{"formula": "orthorhombic SiSe2", "sg": "Ibam", "experimental value": "density 3.65 g/cm³; SiSe2 (phase not stated): cohesive energy 3.61 eV per atom (heats of formation)", "xc": "r2SCAN+rVV10", "density [g/cm³]": 3.68, "energy above competing phases [meV/atom]": 15, "cohesive energy [eV/atom]": 3.90}
{"formula": "Pb3SnTe4", "sg": "P4/mmm", "xc": "r2SCAN+rVV10", "density [g/cm³]": 7.73, "energy above competing phases [meV/atom]": 5, "cohesive energy [eV/atom]": 3.28}
{"formula": "La4Si4O5N6", "sg": "P2_13", "xc": "r2SCAN", "density [g/cm³]": 4.91, "energy above competing phases [meV/atom]": 194, "cohesive energy [eV/atom]": 6.30}
{"formula": "InAl3Sb4", "sg": "Pmm2", "xc": "r2SCAN+rVV10", "density [g/cm³]": 4.65, "energy above competing phases [meV/atom]": 8, "cohesive energy [eV/atom]": 3.35}
{"formula": "hcp Cd", "sg": "P63/mmc", "case": "no spin", "experimental value": "Cd (P63/mmc): density 8.647 g/cm³ (294 K, X-ray), cohesive energy 1.159 eV per atom (heat of sublimation)", "xc": "r2SCAN", "density [g/cm³]": 8.44, "cohesive energy [eV/atom]": 1.07, "states at Fermi level [per eV per atom]": 0.229}
{"formula": "ZrPtGa", "sg": "P-62m", "xc": "r2SCAN", "density [g/cm³]": 11.20, "energy above competing phases [meV/atom]": 9, "cohesive energy [eV/atom]": 5.81, "states at Fermi level [per eV per atom]": 0.21}
{"formula": "GeB2O4", "sg": "R-3", "xc": "r2SCAN", "density [g/cm³]": 3.50, "energy above competing phases [meV/atom]": 93, "cohesive energy [eV/atom]": 6.06}
{"formula": "Ag15Cd8ZnGe7BSe32", "sg": "P1", "xc": "PBEsol", "density [g/cm³]": 5.79, "energy above competing phases [meV/atom]": 35, "states at Fermi level [per eV per atom]": 0.01}
{"formula": "HfZrCN", "sg": "P4/nmm", "xc": "r2SCAN", "density [g/cm³]": 9.98, "energy above competing phases [meV/atom]": 7, "cohesive energy [eV/atom]": 7.68, "states at Fermi level [per eV per atom]": 0.17}
{"formula": "HPC-Bi2O3", "experimental value": "Bi2O3 (P21/c): cohesive energy 1735.6 kJ/mol, or 3.5977 eV per atom (298 K, enthalpy of atomisation at 298.15 K); Bi2O3 (bismite, P21/c): density 9200 kg/m³ (298 K)", "xc": "r2SCAN", "density [g/cm³]": 10.15, "energy above competing phases [meV/atom]": 52, "cohesive energy [eV/atom]": 3.85}
{"formula": "K2Ba4O5", "sg": "R-3m", "xc": "r2SCAN+rVV10", "density [g/cm³]": 5.20, "cohesive energy [eV/atom]": 4.61}
{"formula": "CoAsO4", "sg": "I41md", "xc": "r2SCAN+U", "density [g/cm³]": 6.12}
{"formula": "Na2Li7As3", "sg": "P-3m1", "xc": "optB86b-vdW", "density [g/cm³]": 2.82, "energy above competing phases [meV/atom]": 20}
{"formula": "Mg3ZnIn8S16", "sg": "P-4m2", "xc": "r2SCAN+rVV10", "density [g/cm³]": 4.23, "energy above competing phases [meV/atom]": 0, "cohesive energy [eV/atom]": 3.77}
{"formula": "RhVO4", "sg": "Cc", "xc": "r2SCAN", "density [g/cm³]": 5.84, "cohesive energy [eV/atom]": 5.42}
{"formula": "Rh3Cu", "sg": "I4/mmm", "xc": "r2SCAN", "density [g/cm³]": 11.67, "energy above competing phases [meV/atom]": 30, "cohesive energy [eV/atom]": 5.02, "states at Fermi level [per eV per atom]": 1.13}
{"formula": "AgHg2", "sg": "P6_3/mmc", "xc": "r2SCAN+rVV10", "density [g/cm³]": 13.53, "cohesive energy [eV/atom]": 1.51, "states at Fermi level [per eV per atom]": 0.26}
{"formula": "MgAlVO4", "sg": "Imma", "xc": "r2SCAN", "density [g/cm³]": 3.92, "energy above competing phases [meV/atom]": 22, "cohesive energy [eV/atom]": 6.04}
{"formula": "Th3P4", "sg": "I-43d", "experimental value": "density 8.59 g/cm³ (given as specific gravity)", "xc": "r2SCAN", "density [g/cm³]": 8.34, "energy above competing phases [meV/atom]": -97, "cohesive energy [eV/atom]": 6.11}
{"formula": "ordered Hf0.5Zr0.5O2", "sg": "P2_1/c", "xc": "r2SCAN", "density [g/cm³]": 7.27, "energy above competing phases [meV/atom]": 52, "cohesive energy [eV/atom]": 7.62}
{"formula": "RbK3Sc36Zr16O8", "sg": "P-6m2", "xc": "r2SCAN", "density [g/cm³]": 4.05, "energy above competing phases [meV/atom]": 94, "cohesive energy [eV/atom]": 4.81, "states at Fermi level [per eV per atom]": 0.64}
{"formula": "LiMg31O32", "sg": "Pm-3m", "xc": "r2SCAN", "density [g/cm³]": 3.56, "energy above competing phases [meV/atom]": 15, "cohesive energy [eV/atom]": 5.19, "states at Fermi level [per eV per atom]": 0.22}
{"formula": "HfTiW2C4", "sg": "P-3m1", "xc": "r2SCAN", "density [g/cm³]": 12.52, "cohesive energy [eV/atom]": 7.77, "states at Fermi level [per eV per atom]": 0.05}
{"formula": "RbBaTa2Nb3O9", "sg": "P4mm", "xc": "r2SCAN", "density [g/cm³]": 7.94, "energy above competing phases [meV/atom]": 10, "cohesive energy [eV/atom]": 6.70, "states at Fermi level [per eV per atom]": 0.20}
{"formula": "Li2YCuI6", "sg": "Pmn2_1", "xc": "r2SCAN+rVV10", "density [g/cm³]": 4.39, "cohesive energy [eV/atom]": 3.24}
{"formula": "Hg3TeSe2", "sg": "C2", "xc": "r2SCAN+D4", "density [g/cm³]": 8.62, "energy above competing phases [meV/atom]": 15}
{"formula": "CaNiBN", "sg": "P4/nmm", "experimental value": "density 4.309 g/cm³ (tetragonal, from X-ray cell)", "xc": "r2SCAN+rVV10", "density [g/cm³]": 4.44, "energy above competing phases [meV/atom]": -68, "cohesive energy [eV/atom]": 5.57, "states at Fermi level [per eV per atom]": 0.12}
{"formula": "BaSr2Cu2Sc2O5Se2", "sg": "I4/mmm", "xc": "r2SCAN", "density [g/cm³]": 5.60, "energy above competing phases [meV/atom]": -12, "cohesive energy [eV/atom]": 5.56}
{"formula": "FrLuO2", "sg": "R-3m", "xc": "r2SCAN+rVV10", "density [g/cm³]": 9.82, "energy above competing phases [meV/atom]": 43}
{"formula": "ordered As4Se0.5S2.5", "sg": "P1", "xc": "r2SCAN+rVV10", "density [g/cm³]": 3.69, "energy above competing phases [meV/atom]": 23, "cohesive energy [eV/atom]": 3.15}
{"formula": "CsHf2Sb2O", "sg": "P4/mmm", "xc": "r2SCAN", "density [g/cm³]": 7.29, "energy above competing phases [meV/atom]": -5, "cohesive energy [eV/atom]": 4.97, "states at Fermi level [per eV per atom]": 0.41}
{"formula": "Cs2C14Te3", "sg": "P1", "xc": "r2SCAN", "density [g/cm³]": 3.25, "energy above competing phases [meV/atom]": 43, "cohesive energy [eV/atom]": 6.24, "states at Fermi level [per eV per atom]": 0.11}